First-principles data

PBEsol ΔSCF on r2SCAN+rVV10 geometries run on (101) face of alpha-cristobalite SiO2 carrying 4.9 hydroxyls per square nanometre as single silanols, C atom (in a molecule with no bond to the surface; bonded to 3 H and N; one of 8 alike) of intact adsorbed Sn(NMe2)4, coverage 0.61 × 10¹⁴ cm⁻² (remark: not checked against measurements) finished: core-level C 1s binding-energy shift (relative to C bonded to 3 H and N in gaseous Sn(NMe2)4) = 0.69 eV